DFT results

r2SCAN+rVV10 gives the reaction N-H* + Ru(C6H6)(chd) → N-Ru(chd)(C6H6·H)* (Ru(C6H6)(chd) = (benzene)(1,3-cyclohexadiene)ruthenium) on AlN(0001), with NH2 on three in four of the top Al atoms and NH3 on the rest (1.00 nm² cell) (remark: the polar slab has an unscreened field) a length of the new H-C bond in the product of 1.10 Å and a length of the new Ru-N bond in the product of 2.06 Å. r2SCAN+rVV10 predicts that the reaction O-H* + Ru(tmm)(CO)3 → O-Ru(CO)3(tmm·H)* (Ru(tmm)(CO)3 = tricarbonyl(trimethylenemethane)ruthenium) on methylated amorphous SiO2 (a model of SiOCH), with 2.8 Si-CH3 and 1.4 OH per nm² (1.45 nm² cell) (remark: one patch of a glass that a learned potential made; the slab may have a lower form) has a length of the new H-C bond in the product of 1.09 Å and a length of the new Ru-O bond in the product of 2.06 Å. r2SCAN+rVV10 gives the reaction Si-H* + Ru(C6H6)(chd) → Si-Ru(C6H6)(chd·H)* (Ru(C6H6)(chd) = (benzene)(1,3-cyclohexadiene)ruthenium) on Si(100)-(2×1):H with one H per dimer atom (1.18 nm² supercell) a length of the new H-C bond in the product of 1.09 Å and a length of the new Ru-Si bond in the product of 2.49 Å. r2SCAN+rVV10 predicts that the reaction O-H* + IMe → O* and (IMe·H)* (IMe = 1,3-dimethylimidazol-2-ylidene) on amorphous Al2O3 with 7.2 OH per nm² (1.11 nm² cell) (remark: one patch of a glass that a learned potential made; the slab has a lower form) has a length of the new H-C bond in the product of 1.09 Å. r2SCAN+rVV10 predicts that the reaction PH2* → PH* + H* (decomposition of an adsorbed fragment; the group's H moves to a surface C atom that is two bonds from its site) at two neighbouring top atoms (C-PH2 and bare C) on otherwise H-covered 4H-SiC(000$\bar{1}$) (0.98 nm² surface cell) has a H-C bond length of the newly formed bond in the product of 1.10 Å.